r2SCAN molecular dynamics predicts that the recoil ejection of W from the surface of initially bare W(110), then modified (added F: 4.7 per nm²) (kick along the outward normal to the W atom, which has 10 W-W and 1 W-F bonds to the surface and lies 1.59 Å below the highest atom, 0.85 nm² cell at 0 K, one trajectory after a recoil of 11.67 eV) has a restoring force on W at 15.73 fs of 4.47 eV/Å, a restoring force on W at 33.07 fs of 3.74 eV/Å, a restoring force on W at 49.13 fs of 2.99 eV/Å, a restoring force on W at 72.01 fs of 3.27 eV/Å, a restoring force on W at 94.9 fs of 2.31 eV/Å and a restoring force on W at 124.32 fs of 2.11 eV/Å.